Simulation summary

| Crystal | Case | Theory | Remark | Result |
|---|---|---|---|---|
| interstitial O2 molecule in 3:2:1 amorphous In-Ga-Zn oxide (ratio In:Ga:Zn) | next to a void, where at charge 0 it settles as molecular O2 in the triplet state, one O lacking metal bonds and the other forming a 2.58 Å bond to In | HISS | a learned potential made the glass; not checked against measurements, and a related check on crystals missed; one site in one model | effective U of the defect 0.30 eV |
| amorphous indium gallium zinc oxide with an atomic ratio of In:Ga:Zn = 1:3:2 | Zn atom (bonded to 4 O; 2.79 Å from the defect) at interstitial H (charge +1; as a hydroxyl; nearest metals Zn at 2.5 Å, In at 2.7 Å, Zn at 2.8 Å, Ga at 3.0 Å and Zn at 3.0 Å) | LAK on r2SCAN geometries | such values missed their lab check; a learned potential made the glass | QCC C_Q for Zn-67 -22.3 MHz |